- Cd4ZnSeTe4 (R3m): AM05 (remark: doubtful: it includes the strain energy of another functional's geometry) formation energy -0.36 eV per atom
- orthorhombic CaAu5Ga2 (Immm): r²SCAN formation energy -0.39 eV per atom
- monoclinic Sr2Ca2Ga3GeN4 (Pm): MS-B86bl (remark: doubtful: it includes the strain energy of another functional's geometry) formation energy -0.55 eV per atom
- rhombohedral Mg2Cd2ZnS5 (R3m): GGA-PBEsol formation energy -0.90 eV per atom
- tetragonal Ti2Fe2Ir2AlGa (P-4m2): HSE formation energy -0.71 eV per atom
- orthorhombic Zr2Ag2In3Sn (Fmmm): DFT-LDA (remark: doubtful: it includes the strain energy of another functional's geometry) formation energy -0.32 eV per atom
- rhombohedral La2PtNi3 (R-3m): MACE-MPA-0 (machine-learned potential) formation energy -0.56 eV per atom
- cubic Sr2TiOsO6 (Fm-3m): optB86b-vdW formation energy -2.70 eV per atom